Calculated properties

orthorhombic Ga3Cu12Ge (space group Fmm2, orthorhombic) by r2SCAN → calculated bandgap 0.0 eV
tetragonal FeCuCaGe2 (space group I-4m2, tetragonal), +2.4% (001) biaxial strain, out-of-plane dimension fixed by r2SCAN (remark: not the ground state) → net magnetization 0.6 μB/atom
InGa6Sb4As3 (space group R3m) by PET-OMat-S (machine-learned potential) → Hill-averaged shear modulus GH 27.00 GPa, Young's modulus (Voigt–Reuss–Hill average) 67.85 GPa, elastic modulus C11 83.68 GPa, elastic modulus C12 28.08 GPa, elastic modulus C13 24.03 GPa, elastic modulus C33 98.56 GPa
Ag2HgBr2I2 (space group P1) by HSE06 → cell parameter a 6.227 Å, unit-cell edge length b 6.378 Å, length of lattice vector c 7.741 Å, ρ_calc 5.364 g/cm^3, mean nearest-neighbour (NN) spacing 2.731 Å